First-principles data

4H-SiC, substitutional Zn on the Si site (Zn_Si), 4H, hex. Si site, net charge -2, 1E+20 defects/cc, excl. free-carrier scattering, orientation avg. | PBEsol (partly with r²SCAN force constants) + T-matrix and Boltzmann transport (remark: the same calculation in r2SCAN missed its lab check on dopants that give free carriers; the defect's scattering is probably a little low; from a small supercell, whose images affect the defect strongly) | reduction of the lattice thermal conductivity at 300 K: 55 % | added thermal resistivity at 300 K: 2.9 m K/kW